Simulation summary

Formula  Space group  Functional  Volume [Å³ per atom]
V₃MoN₄  P6̄m2  DFT (PBEsol)  8.7